* hexagonal Zr3CN2 (space group P-6m2), neutral C interstitial (C_i), 36-atom cell, μi = μi(pure element): BEEF-vdW (remark: doubtful: it includes the strain energy of another functional's geometry) defect formation energy 3.51 eV
* SnPtS2Se2, sheet: r2SCAN (remark: doubtful) ionization energy 5.73 eV
* monoclinic RbHgBr3(001) slab (space group C2/m), 10.2 Å slab: rSCAN calculated min. direct gap 3.050 eV
* V2SnO6 (space group P-31m), neutral Li interstitial, 27-atom cell: r2SCAN+rVV10 density of electronic states g(E) within roughly 0.4 eV on either side of the Fermi level 0.362 states/eV per atom, spin polarisation of the electronic states near the Fermi level 99.73 %, net spin magnetization integrated over the cell 7 μ_B, maximum atom-resolved spin moment 1.126 μ_B
* monoclinic ordered GaP0.5Sb0.5(010) slab (space group Cm), 6.1 Å slab: PBEsol+D3(BJ) ionization energy 4.99 eV
* Cs2Rb2Ag3AuS2Se2 (space group P1): PET-MAD-S 1.6 (machine-learned potential) E_form -0.82 eV atom⁻¹
* orthorhombic Nb4VTl (space group Amm2): HISS+SOC density of electronic states g(E) within roughly 0.4 eV on either side of the Fermi level 0.524 states/eV per atom, E_mix (ref. V5Tl and Nb5Tl, both Cmmm) 6.190 meV atom⁻¹
* WMoVSe6, neutral Se vacancy (Vac_Se) (next to 1 V and 2 W) in a sheet, simulation box of 27 atoms: BEEF-vdW net spin magnetization integrated over the cell 3 μ_B, maximum atom-resolved spin moment 1.179 μ_B